Calculated properties

Within r2SCAN, wurtzite AlN with Ti on 4.17% of the cation sites and C on 4.17% of the anion sites (stress-free, one quasi-random Al46Ti2C2N46 cell) is found to have a static dielectric tensor component ε_11 = ε_22 at constant strain (3 ∥ c) of 8.13 and a static relative permittivity ε_r along c at constant strain of 10.06. Within HSE06, BeO (wurtzite), Zn content 50% of cation sites (no applied stress, one SQS realization with cell contents Be24Zn24O48) (remark: not checked against measurements) is found to have a static dielectric tensor component ε_11 = ε_22 at constant strain (3 ∥ c) of 8.87, a static relative permittivity ε_r along c at constant strain of 9.35, an electronic dielectric constant in the basal plane of 3.36 and an ε_zz^∞ (z ∥ c) of 3.42. AlN (wurtzite), La content 16.7% of cation sites ((0001) film, ε_xx = ε_yy = +3%, single SQS cell (Al40La8N48)) was studied in r²SCAN+rVV10 (remark: not checked against measurements), where its static dielectric tensor component ε_11 = ε_22 at constant strain (3 ∥ c) equals 11.97 and its static relative permittivity ε_r along c at constant strain equals 13.62. Within LDA, wurtzite AlN with 4.17% Zn and 2.08% V on the cation sublattice (no applied stress, one SQS realization with cell contents Al45Zn2VN48) is found to have a static dielectric tensor component ε_11 = ε_22 at constant strain (3 ∥ c) of 8.64 and a static relative permittivity ε_r along c at constant strain of 10.41. Within r2SCAN, wurtzite AlN with Ca on 6.25% of the cation sites and compensating vacancies on 2.08% of the N sites (stress-free, one quasi-random Al45Ca3N47 cell) is found to have a static dielectric tensor component ε_11 = ε_22 at constant strain (3 ∥ c) of 8.34 and a static relative permittivity ε_r along c at constant strain of 10.84. GaN (wurtzite), B content 4.17% of cation sites ((0001) film, ε_xx = ε_yy = -2%, single SQS cell (Ga46B2N48)) was studied in LDA (remark: not checked against measurements), where its static dielectric tensor component ε_11 = ε_22 at constant strain (3 ∥ c) equals 9.28 and its static relative permittivity ε_r along c at constant strain equals 10.54. Within LDA, wurtzite AlN with 16.7% Mg and 16.7% Zr on the cation sublattice ((0001) film, ε_xx = ε_yy = +3%, single SQS cell (Al32Mg8Zr8N48)) (remark: not checked against measurements) is found to have a static dielectric tensor component ε_11 = ε_22 at constant strain (3 ∥ c) of 10.25 and a static relative permittivity ε_r along c at constant strain of 16.73. Within r²SCAN+rVV10, wurtzite GaN with Sc on 50% of the cation sites ((0001) film at -3% biaxial strain, one quasi-random Ga24Sc24N48 cell) (remark: not checked against measurements) is found to have a static dielectric tensor component ε_11 = ε_22 at constant strain (3 ∥ c) of 10.69 and a static relative permittivity ε_r along c at constant strain of 12.81. Within HSE06, AlN (wurtzite), Gd content 4.17% of cation sites (no applied stress, one SQS realization with cell contents Al46Gd2N48) is found to have a static dielectric tensor component ε_11 = ε_22 at constant strain (3 ∥ c) of 8.12 and a static relative permittivity ε_r along c at constant strain of 9.66. AlN (wurtzite), Gd content 41.7% of cation sites (no applied stress, one SQS realization with cell contents Al28Gd20N48) was studied in HSE06, where its static dielectric tensor component ε_11 = ε_22 at constant strain (3 ∥ c) equals 11.79 and its static relative permittivity ε_r along c at constant strain equals 14.62. wurtzite AlN with Ca on 12.5% of the cation sites and Si on 12.5% of the cation sites (stress-free, one quasi-random Al36Ca6Si6N48 cell) was studied in HSE06, where its static dielectric tensor component ε_11 = ε_22 at constant strain (3 ∥ c) equals 8.73 and its static relative permittivity ε_r along c at constant strain equals 9.82. wurtzite Al0.75Sc0.25N with Mg on 2.08% of the cation sites and O on 2.08% of the anion sites (no applied stress, one SQS realization with cell contents Al35Sc12MgN47O) was studied in r2SCAN, where its static dielectric tensor component ε_11 = ε_22 at constant strain (3 ∥ c) equals 9.08 and its static relative permittivity ε_r along c at constant strain equals 12.01. wurtzite GaN with 16.7% Mg and 16.7% Hf on the cation sublattice ((0001) film, ε_xx = ε_yy = +2%, single SQS cell (Ga32Mg8Hf8N48)) was studied in LDA (remark: not checked against measurements), where its static dielectric tensor component ε_11 = ε_22 at constant strain (3 ∥ c) equals 10.97 and its static relative permittivity ε_r along c at constant strain equals 14.28. wurtzite AlN with 16.7% Ca and 16.7% Ti on the cation sublattice ((0001) film, ε_xx = ε_yy = +3%, single SQS cell (Al32Ca8Ti8N48)) was studied in PBEsol (remark: not checked against measurements), where its static dielectric tensor component ε_11 = ε_22 at constant strain (3 ∥ c) equals 11.53 and its static relative permittivity ε_r along c at constant strain equals 14.52. Within PBEsol, GaN (wurtzite), Sc content 41.7% of cation sites ((0001) film, ε_xx = ε_yy = +3%, single SQS cell (Ga28Sc20N48)) (remark: not checked against measurements) is found to have a static dielectric tensor component ε_11 = ε_22 at constant strain (3 ∥ c) of 12.29 and a static relative permittivity ε_r along c at constant strain of 18.80. Within r²SCAN+rVV10, GaN (wurtzite), Sc content 33.3% of cation sites ((0001) film, ε_xx = ε_yy = 0%, single SQS cell (Ga32Sc16N48)) (remark: not checked against measurements) is found to have a static dielectric tensor component ε_11 = ε_22 at constant strain (3 ∥ c) of 10.64 and a static relative permittivity ε_r along c at constant strain of 13.15.